When an O atom (bonded to 3 In and 1 Zn; 2.95 Å from the defect) at an O vacancy holding one H (charge +1; as H on metal; the missing O was bonded to 1 In and 2 Ga; nearest metals Ga at 1.6 Å, In at 2.5 Å, Ga at 2.8 Å, Ga at 2.8 Å and In at 3.2 Å) in a-InGaZnO (In:Ga:Zn = 2:3:1) is calculated with r²SCAN (remark: not checked against measurements; a learned potential made the glass; includes a lasting rearrangement of the glass; without the cell's charged background, about 0.2 eV higher per unit of positive charge; with the core hole its sign may differ), the O 1s binding energy shift without final-state effects, relative to the O average in the defect-free film is -0.08 eV and the initial-state O 1s core-level shift (CLS) from the same atom's binding energy in the pristine structure is 0.07 eV. When an O atom (bonded to 4 In; 3.20 Å from the defect) at interstitial H (charge +1; as a hydroxyl; nearest metals In at 2.5 Å, In at 2.5 Å, In at 2.8 Å, In at 3.0 Å and In at 3.3 Å) in a-InGaZnO (In:Ga:Zn = 4:1:1) is calculated with r²SCAN (remark: not checked against measurements; a learned potential made the glass; without the cell's charged background, about 0.2 eV higher per unit of positive charge; with the core hole its sign may differ), the O 1s binding energy shift without final-state effects, relative to the O average in the defect-free film is -0.10 eV and the initial-state O 1s core-level shift (CLS) from the same atom's binding energy in the pristine structure is 0.03 eV. We ran r²SCAN on an O atom (neighbours Ga at 1.84 Å (which has 4 O), Ga at 1.84 Å (3 O), Zn at 1.89 Å (4 O); 2.61 Å from the defect) at an O vacancy holding one H (charge -1; as H on metal; the missing O was bonded to 3 Ga; nearest metals Ga at 1.8 Å, Ga at 1.8 Å, Ga at 1.9 Å, Zn at 3.6 Å and Ga at 3.6 Å) in a-Ga-Zn-O (cation ratio Ga:Zn = 5:1) (remark: not checked against measurements; a learned potential made the glass; metals trap two of the electrons; without the cell's charged background, about 0.2 eV higher per unit of positive charge; with the core hole its sign may differ) and found that its O 1s binding energy shift without final-state effects, relative to the O average in the defect-free film is -0.39 eV and its initial-state O 1s core-level shift (CLS) from the same atom's binding energy in the pristine structure is -0.69 eV. We ran r²SCAN on an O atom (bonded to 2 In, 1 Ga and 1 Zn; 2.45 Å from the defect) at an O vacancy with one H 2.2 Å away (charge -1; as H on metal; the missing O was bonded to 2 In and 1 Ga; the metals nearest to the vacant site are In at 1.4 Å, In at 1.9 Å, Ga at 2.9 Å, Zn at 3.0 Å and Ga at 3.1 Å) in a-InGaZnO4 at a low density of 5.53 g/cm³ (remark: not checked against measurements; a learned potential made the glass; it may ionize in a larger cell; metals trap two of the electrons, and in HSE06 such forms are almost never as stable as charge +1; without the cell's charged background, about 0.2 eV higher per unit of positive charge; with the core hole its sign may differ) and found that its O 1s binding energy shift without final-state effects, relative to the O average in the defect-free film is -0.09 eV and its initial-state O 1s core-level shift (CLS) from the same atom's binding energy in the pristine structure is -0.59 eV. We ran r²SCAN on an O atom (bonded to 2 In and 2 Ga; to 1 In and 2 Ga without the defect; 2.85 Å from the defect) at an O vacancy (charge +2; the missing O was bonded to 4 In; nearest metals In at 2.1 Å, In at 2.2 Å, In at 2.4 Å, In at 2.7 Å and In at 3.2 Å) in a-In-Ga-O (cation ratio In:Ga = 2:1) (remark: not checked against measurements; a learned potential made the glass; without the cell's charged background, about 0.2 eV higher per unit of positive charge; with the core hole its sign may differ) and found that its O 1s binding energy shift without final-state effects, relative to the O average in the defect-free film is 0.51 eV and its initial-state O 1s core-level shift (CLS) from the same atom's binding energy in the pristine structure is 0.58 eV. When an O atom (bonded to 4 In; 3.07 Å from the defect) at an O vacancy holding one H (charge +1; as H on metal; the missing O was bonded to 3 In and 1 Ga; nearest metals Ga at 1.9 Å, In at 2.3 Å, In at 2.5 Å, In at 2.8 Å and In at 3.5 Å) in a-InGaZnO (In:Ga:Zn = 10:1:1) is calculated with r²SCAN (remark: not checked against measurements; a learned potential made the glass; without the cell's charged background, about 0.2 eV higher per unit of positive charge; with the core hole its sign may differ), the O 1s binding energy shift without final-state effects, relative to the O average in the defect-free film is 0.01 eV and the initial-state O 1s core-level shift (CLS) from the same atom's binding energy in the pristine structure is 0.20 eV. When an O atom (bonded to 2 In and 1 Zn; 2.80 Å from the defect) at an O vacancy holding one H (charge -1; as H on metal; the missing O was bonded to 1 In and 3 Zn; nearest metals Zn at 1.7 Å, Zn at 1.9 Å, In at 2.0 Å, Zn at 2.1 Å and Zn at 3.3 Å) in amorphous In-Ga-Zn oxide (In:Ga:Zn = 3:1:2) is calculated with r²SCAN (remark: not checked against measurements; a learned potential made the glass; it may ionize in a larger cell; metals trap two of the electrons, and in HSE06 such forms are almost never as stable as charge +1; without the cell's charged background, about 0.2 eV higher per unit of positive charge; with the core hole its sign may differ), the O 1s binding energy shift without final-state effects, relative to the O average in the defect-free film is 0.05 eV and the initial-state O 1s core-level shift (CLS) from the same atom's binding energy in the pristine structure is -0.06 eV. When an O atom (bonded to 3 Ga; 2.72 Å from the defect) at an O vacancy holding two H (charge +2; as one H on metal and a hydroxyl; the missing O was bonded to 3 Ga; nearest metals Ga at 2.0 Å, Ga at 2.1 Å, Ga at 2.3 Å, Ga at 2.8 Å and Ga at 3.1 Å) in a-In-Ga-O (cation ratio In:Ga = 1:2) is calculated with r²SCAN (remark: not checked against measurements; a learned potential made the glass; without the cell's charged background, about 0.2 eV higher per unit of positive charge; with the core hole its sign may differ), the O 1s binding energy shift without final-state effects, relative to the O average in the defect-free film is 0.31 eV and the initial-state O 1s core-level shift (CLS) from the same atom's binding energy in the pristine structure is 0.21 eV. When an O vacancy holding two H (charge 0) in a-InGaZnO (In:Ga:Zn = 2:1:1) is calculated with r²SCAN (remark: not checked against measurements; a learned potential made the glass; with the core hole its sign may differ; some sites include a lasting rearrangement of the glass), the average over 8 defect sites of the mean initial-state O 1s core-level binding-energy shift of O atoms within 4 Å of the defect, relative to the same atoms without the defect is 0.02 eV, the initial-state O 1s BE shift (avg. over O within 4 Å of the defect vs. same atoms without it, min. of 8 sites) is -0.20 eV, the initial-state O 1s BE shift (avg. over O within 4 Å of the defect vs. same atoms without it, max. of 8 sites) is 0.16 eV and the 1σ spread over 8 sites of the initial-state O 1s core-level shift, site-averaged over O atoms within 4 Å of the defect, relative to those atoms without the defect is 0.12 eV. When an O atom (bonded to 3 Ga; 2.66 Å from the defect) at interstitial H (charge -1; as H on metal; nearest metals Ga at 1.5 Å, Ga at 3.0 Å, Ga at 3.0 Å, Ga at 3.2 Å and Ga at 3.3 Å) in amorphous In-Ga oxide (In:Ga = 1:5) is calculated with r²SCAN (remark: not checked against measurements; a learned potential made the glass; usually not the lowest form at this charge; without the cell's charged background, about 0.2 eV higher per unit of positive charge; with the core hole its sign may differ), the O 1s binding energy shift without final-state effects, relative to the O average in the defect-free film is 0.59 eV and the initial-state O 1s core-level shift (CLS) from the same atom's binding energy in the pristine structure is -0.12 eV. We ran r²SCAN on an O atom (bonded to 1 Ga and 2 Zn; 3.14 Å from the defect) at an O vacancy holding two H (charge +2; as one H on metal and a hydroxyl; the missing O was bonded to 1 Ga and 2 Zn; nearest metals Ga at 1.7 Å, Zn at 2.1 Å, Zn at 2.1 Å, Zn at 2.9 Å and Zn at 3.8 Å) in a-Ga-Zn-O (cation ratio Ga:Zn = 1:1) (remark: not checked against measurements; a learned potential made the glass; without the cell's charged background, about 0.2 eV higher per unit of positive charge; with the core hole its sign may differ) and found that its O 1s binding energy shift without final-state effects, relative to the O average in the defect-free film is -0.37 eV and its initial-state O 1s core-level shift (CLS) from the same atom's binding energy in the pristine structure is 0.38 eV. We ran r²SCAN on an O atom (bonded to 1 In, 1 Ga and 2 Zn; 3.51 Å from the defect) at interstitial H (charge -1; as a hydroxyl; nearest metals Zn at 2.4 Å, Zn at 2.6 Å, Ga at 2.7 Å, In at 2.7 Å and In at 3.0 Å) in a-InGaZnO (In:Ga:Zn = 3:2:1) (remark: not checked against measurements; a learned potential made the glass; metals trap two of the electrons, and in HSE06 such forms are almost never as stable as charge +1; includes a lasting rearrangement of the glass; without the cell's charged background, about 0.2 eV higher per unit of positive charge; with the core hole its sign may differ) and found that its O 1s binding energy shift without final-state effects, relative to the O average in the defect-free film is -0.02 eV and its initial-state O 1s core-level shift (CLS) from the same atom's binding energy in the pristine structure is -0.23 eV. When an O atom (bonded to 1 Ga and 2 Zn; 2.96 Å from the defect) at interstitial H (charge -1; as a hydroxyl; nearest metals Ga at 2.4 Å, Zn at 2.5 Å, Ga at 2.7 Å, Zn at 2.8 Å and Ga at 2.9 Å) in a-Ga-Zn-O (cation ratio Ga:Zn = 2:1) is calculated with r²SCAN (remark: not checked against measurements; a learned potential made the glass; metals trap two of the electrons; includes a lasting rearrangement of the glass; without the cell's charged background, about 0.2 eV higher per unit of positive charge; with the core hole its sign may differ), the O 1s binding energy shift without final-state effects, relative to the O average in the defect-free film is -0.57 eV and the initial-state O 1s core-level shift (CLS) from the same atom's binding energy in the pristine structure is 0.06 eV. When an O atom (bonded to 1 Ga and 2 Zn; 3.06 Å from the defect) at an O vacancy with one H 4.2 Å away (charge -1; as H on metal; the missing O was bonded to 4 Zn; the metals nearest to the vacant site are Zn at 1.5 Å, Zn at 1.7 Å, In at 2.1 Å, Zn at 2.7 Å and Zn at 3.3 Å) in a-InGaZnO (In:Ga:Zn = 1:1:4) is calculated with r²SCAN (remark: not checked against measurements; a learned potential made the glass; it may ionize in a larger cell; metals trap two of the electrons, and in HSE06 such forms are almost never as stable as charge +1; without the cell's charged background, about 0.2 eV higher per unit of positive charge; with the core hole its sign may differ), the O 1s binding energy shift without final-state effects, relative to the O average in the defect-free film is -0.12 eV and the initial-state O 1s core-level shift (CLS) from the same atom's binding energy in the pristine structure is 0.01 eV. We ran r²SCAN on an O atom (bonded to 3 Ga; 3.32 Å from the defect) at an O vacancy with one H 3.0 Å away (charge -1; as H on metal; the missing O was bonded to 3 Ga; the metals nearest to the vacant site are Ga at 1.5 Å, Ga at 1.8 Å, Ga at 2.3 Å, Ga at 3.2 Å and Ga at 3.5 Å) in amorphous Ga2O3 (a-Ga2O3) (remark: not checked against measurements; a learned potential made the glass; metals trap two of the electrons; without the cell's charged background, about 0.2 eV higher per unit of positive charge; with the core hole its sign may differ) and found that its O 1s binding energy shift without final-state effects, relative to the O average in the defect-free film is 0.56 eV and its initial-state O 1s core-level shift (CLS) from the same atom's binding energy in the pristine structure is 0.30 eV. We ran r²SCAN on an O atom (bonded to 3 In; 3.47 Å from the defect) at interstitial H (charge -1; as H on metal; nearest metals In at 1.7 Å, In at 2.2 Å, In at 2.6 Å, In at 2.8 Å and In at 2.9 Å) in amorphous In2O3 (a-In2O3) (remark: not checked against measurements; a learned potential made the glass; usually not the lowest form at this charge; without the cell's charged background, about 0.2 eV higher per unit of positive charge; with the core hole its sign may differ) and found that its O 1s binding energy shift without final-state effects, relative to the O average in the defect-free film is -0.53 eV and its initial-state O 1s core-level shift (CLS) from the same atom's binding energy in the pristine structure is -0.01 eV.